ScIr₂Ga₄ in R3̄m, no. 166
functional: r²SCAN
density of electronic states g(E) within roughly 0.2 eV on either side of the Fermi level: 0.419 states/eV per atom

B2 IrAl in Pm3̄m, no. 221, +2.25% biaxial strain in the (110) plane, other dimensions held
functional: M06-SX
density of electronic states g(E) within roughly 0.2 eV on either side of the Fermi level: 0.136 states/eV per atom
strain-induced change in total energy: 22.82 meV/atom
mean in-plane stress (negative in compression): 12.08 GPa

VHf₂NbC₄ in Pmmm, no. 47
functional: mBEEF
density of electronic states g(E) within roughly 0.2 eV on either side of the Fermi level: 0.377 states/eV per atom

AgCu₂Ga in P6̄m2, no. 187
functional: optB88-vdW
density of electronic states g(E) within roughly 0.2 eV on either side of the Fermi level: 0.217 states/eV per atom
average electron speed at the Fermi level: 9.970 10⁵ m/s

Ti2AlAg in P4/mmm
functional: AM05
density of electronic states g(E) within roughly 0.2 eV on either side of the Fermi level: 1.201 states/eV per atom
average electron speed at the Fermi level: 3.006 10⁵ m/s

Ta₂ZnAl in Amm2, no. 38, +1% biaxial strain in the (001) plane
functional: r²SCAN
density of electronic states g(E) within roughly 0.2 eV on either side of the Fermi level: 0.431 states/eV per atom
average electron speed at the Fermi level: 4.218 10⁵ m/s
strain-induced change in total energy: 3.411 meV/atom
mean in-plane stress (negative in compression): 3.309 GPa

Cu₅Al₃ in Cmmm, no. 65
functional: r²SCAN
density of electronic states g(E) within roughly 0.2 eV on either side of the Fermi level: 0.217 states/eV per atom

HfMo in Cmme, no. 67
functional: LDA
density of electronic states g(E) within roughly 0.2 eV on either side of the Fermi level: 1.062 states/eV per atom
average electron speed at the Fermi level: 3.822 10⁵ m/s

ScRhNiZn in F4̄3m, no. 216
functional: LAK
remark: doubtful: the average over energy may be far from the value at the Fermi level itself, and can even change the other way
density of electronic states g(E) within roughly 0.2 eV on either side of the Fermi level: 0.512 states/eV per atom

SrAuZnGa₂ in I4̄m2, no. 119
functional: HSE06
density of electronic states g(E) within roughly 0.2 eV on either side of the Fermi level: 0.375 states/eV per atom

Zr2CO in R-3m, +1% uniaxial strain along [0001]
functional: AM05
density of electronic states g(E) within roughly 0.2 eV on either side of the Fermi level: 0.296 states/eV per atom
average electron speed at the Fermi level: 6.690 10⁵ m/s
strain-induced change in total energy: 0.783 meV/atom
axial stress under uniaxial loading (tensile positive): 2.410 GPa

NiSiP2 in P-4m2
functional: HISS
density of electronic states g(E) within roughly 0.2 eV on either side of the Fermi level: 0.246 states/eV per atom
average electron speed at the Fermi level: 7.002 10⁵ m/s